tetragonal Pt₂MgGa [P4/mmm] was studied in DFT-r2SCAN, where its density of states N(E) averaged over approximately EF ± 0.2 eV equals 0.266 states/eV per atom, its average electron speed at the Fermi level equals 8.057 10⁵ m/s, its ħω_p (directional average) equals 6.516 eV, its ħω_p,ab equals 6.298 eV, its Drude ħω_p (c-axis component) equals 6.931 eV and its ρ × λ (directional average) equals 13.02 10⁻¹⁶ Ω m².
Within r2SCAN+SOC, rhombohedral WV₂C₂ [R3̄m] is found to have a density of states N(E) averaged over approximately EF ± 0.2 eV of 0.712 states/eV per atom.
Within DFT-r2SCAN, orthorhombic IrRh [Pmmn] is found to have a density of states N(E) averaged over approximately EF ± 0.2 eV of 1.056 states/eV per atom, a ħω_p (directional average) of 8.842 eV and a ρ × λ (directional average) of 4.323 10⁻¹⁶ Ω m².
Within DFT-HSE06, TaWN2 [Pmn21] is found to have a density of states N(E) averaged over approximately EF ± 0.2 eV of 0.372 states/eV per atom.
tetragonal Pd₇In [I4/mmm] (uniaxially strained by +3% along [100], zero transverse strain) was studied in rev-vdW-DF2, where its density of states N(E) averaged over approximately EF ± 0.2 eV equals 1.331 states/eV per atom.
tetragonal NbNi₂Cu [I4/mmm] was studied in DFT-r2SCAN, where its density of states N(E) averaged over approximately EF ± 0.2 eV equals 0.842 states/eV per atom, its average electron speed at the Fermi level equals 1.857 10⁵ m/s, its ħω_p (directional average) equals 2.722 eV, its ħω_p,ab equals 2.905 eV, its Drude ħω_p (c-axis component) equals 2.311 eV and its ρ × λ (directional average) equals 18.77 10⁻¹⁶ Ω m².
Within SCAN+rVV10, rhombohedral In₃Al₂NSb₄ [R3m] is found to have a density of states N(E) averaged over approximately EF ± 0.2 eV of 0.142 states/eV per atom.
orthorhombic Mo₂Nb₂CN₃ [Pmm2] was studied in DFT-r2SCAN, where its density of states N(E) averaged over approximately EF ± 0.2 eV equals 0.264 states/eV per atom.
La2Ir2Ni [Immm] (+4.5% biaxial strain in the (001) plane, other dimensions held) was studied in v2-sregTM, where its density of states N(E) averaged over approximately EF ± 0.2 eV equals 0.559 states/eV per atom.
Within SCAN+rVV10, tetragonal Mg₄Ag₃In [P4/mmm] is found to have a density of states N(E) averaged over approximately EF ± 0.2 eV of 0.244 states/eV per atom.
orthorhombic NbCoMo₄ [Cmm2] (same cell size and shape as NbWMo₄) was studied in TPSS, where its density of states N(E) averaged over approximately EF ± 0.2 eV equals 0.908 states/eV per atom, its spin polarization ratio near the Fermi energy equals -17.86 % and its maximum atom-resolved spin moment equals 1.433 μB.
Within DFT (LDA), monoclinic TaV₂CN₂ [Cm] (same cell size and shape as TaNb₂CN₂) is found to have a density of states N(E) averaged over approximately EF ± 0.2 eV of 0.754 states/eV per atom.
ZrAl3-type Pd3In [I4/mmm] (-1% biaxial strain in the (100) plane) was studied in DFT-r2SCAN (remark: doubtful: the average over energy may be far from the value at the Fermi level itself, and can even change the other way), where its density of states N(E) averaged over approximately EF ± 0.2 eV equals 0.304 states/eV per atom.
damiaoite (PtIn₂) (-2.4% (111) biaxial strain) was studied in DFT-HSE06, where its density of states N(E) averaged over approximately EF ± 0.2 eV equals 0.322 states/eV per atom, its average electron speed at the Fermi level equals 13.28 10⁵ m/s, its E(ε) − E(0) equals 13.35 meV atom⁻¹ and its mean in-plane stress σ∥ (positive = tensile) equals -3.523 GPa.
tetragonal IrNiSn₄ [P4/mmm] was studied in DFT-PBEsol, where its density of states N(E) averaged over approximately EF ± 0.2 eV equals 0.334 states/eV per atom, its Hill-averaged shear modulus GH equals 43.96 GPa, its E_VRH equals 116.6 GPa, its elastic constant C11 equals 165.5 GPa, its elastic constant C12 equals 89.00 GPa and its elastic constant C13 equals 79.41 GPa.
TiFeCoSi [F-43m] (+1.5% biaxial strain in the (001) plane) was studied in DFT-r2SCAN, where its density of states N(E) averaged over approximately EF ± 0.2 eV equals 0.400 states/eV per atom, its average electron speed at the Fermi level equals 2.704 10⁵ m/s, its spin polarization ratio near the Fermi energy equals 99.51 %, its maximum atom-resolved spin moment equals 0.773 μB, its E(ε) − E(0) equals 4.726 meV atom⁻¹ and its mean in-plane stress σ∥ (positive = tensile) equals 4.147 GPa.